Calculations on interstitial H near the interface of SiO2 on Si0.5Ge0.5(001) strained to Si (0.6 Å into the amorphous SiO2 from interface 1, bonded to 1 Si at charge +1, bonded to 1 Si at charge -1) with HISS (remark: one site in one model; shallow levels aren't counted; includes a wider rearrangement of the stack; its rebonding leaves an atom further out short of a bond) yield a most stable defect charge state with the Fermi energy at the valence-band maximum of Si₀.₅Ge₀.₅ of 1 e and a stable defect charge state at E_F = E_C of Si₀.₅Ge₀.₅ of 0.00 e.
With HSE06, we obtain for a Si vacancy with added 2 H near the interface of pseudomorphic Si0.5Ge0.5 on Si(001) (distance from interface 1 into the Si: 3.4 Å) (remark: one site in one model; shallow levels aren't counted) a most stable defect charge state with the Fermi energy at the valence-band maximum of Si₀.₅Ge₀.₅ of 0.00 e and a stable defect charge state at E_F = E_C of Si₀.₅Ge₀.₅ of -1 e.